{"formula": "trigonal palladium(II) hexafluoropalladate(IV)", "sg": "P321", "xc": "r²SCAN", "electronic density of states near the Fermi level (within about 0.4 eV) [states/eV per atom]": 0.346}
{"formula": "cubic CrFe₄Rh", "sg": "F4̄3m", "xc": "GGA-PBEsol", "remark": "doubtful", "electronic density of states near the Fermi level (within about 0.4 eV) [states/eV per atom]": 0.968, "spin polarization around the Fermi energy [%]": 10.69, "maximum site-projected spin moment [μB]": 2.176}
{"formula": "chalcopyrite cadmium tin diphosphide", "sg": "I4̄2d", "case": "Rh_Cd, 1 out of 8", "xc": "GGA-PBEsol", "substitution energy [eV]": 0.21}
{"formula": "monoclinic Ag₂In₂GeO₆", "sg": "C2/m", "xc": "WC", "electron band mass [m_0]": 0.41}